Calculated properties

1. titanium bismuth oxide (TiBiO3) [R-3]: optB88-vdW mean electron effective mass 0.48 m_e
2. calcium yttrium gallium oxide (CaYGaO4) [I4mm]: mBJ mean electron effective mass 0.80 m_e
3. Janus SnSSe, +3.6% [11-20] uniaxial strain: PBE+D3(BJ) mean electron effective mass 0.32 m_e
4. GaAlP2 [P-4m2]: PBE (remark: doubtful) mean electron effective mass 0.48 m_e
5. zirconium iodide (ZrI4) [P-43m], (001) plane strained biaxially by +2%: mBJ (remark: doubtful) mean electron effective mass 2.53 m_e
6. rubidium gallium hydride (RbGaH4) [I-4m2], applied [001]–[110] shear of +4.5%: vdW-DF-cx mean electron effective mass 0.39 m_e
7. ZrHfGe2O8 [I-4m2]: r2SCAN mean electron effective mass 0.50 m_e
8. CdZn3O4 [Amm2], +1% biaxial strain in the (001) plane: vdW-DF2 mean electron effective mass 0.09 m_e
9. InGaAl2Sb4 [Cm]: LDA mean electron effective mass 0.05 m_e
10. GeSn5O6 [Cm]: PBE mean electron effective mass 0.31 m_e
11. Cu4ICl3 [P-43m], (111) plane strained biaxially by -1%: GFN1-xTB (tight binding) mean electron effective mass 0.34 m_e
12. Zn2SiO4-II, +2.4% [001] uniaxial strain: PBE mean electron effective mass 0.32 m_e
13. Cd4S3Se [P3m1], (0001) plane strained biaxially by -1.5%: PBE mean electron effective mass 0.10 m_e
14. CdZnS2 [P3m1]: mBJ mean electron effective mass 0.27 m_e
15. NaAg3Li4S4 [P-43m]: PBEsol mean electron effective mass 0.19 m_e
16. InGaAl2N4 [Pm], +2.25% biaxial strain in the (010) plane, other dimensions held: PBEsol mean electron effective mass 0.17 m_e